DFT-r2SCAN predicts that Ni5 Pd1 Se8 (space group I-4m2) has a unit-cell parameter a of 7.103 angstrom and a lattice parameter c of 10.04 angstrom.
DFT-HSE06 predicts that the ordered In0.6Al0.4As0.2Sb0.8 (100) surface (space group I-4m2) (8.9 Å film) has a calculated Eg (direct) of 1.069 eV.
DSH gives Ag2 Br4 Zn1 (space group P-42m) a calculated band gap of 4.46 eV.
DFT-PBEsol predicts that a S-for-Se substitution (SSe) (next to 3 Cd and 1 Mg) in ordered Mg0.125Cd0.75Zn0.125Se (space group P-42m) (1 in 16) has a substitution energy of -0.19 eV.